optB88-vdW predicts that Ga2SeSTe (space group Cc) (remark: doubtful) has a directionally averaged hole effective mass (harmonic mean) of 0.503 m₀.
PET-OMAD-S (machine-learned potential) predicts that MgAuSb (space group F-43m, cubic) (remark: without LO-TO splitting) has a maximum zone-center phonon frequency (no LO-TO splitting) of 197 cm-1.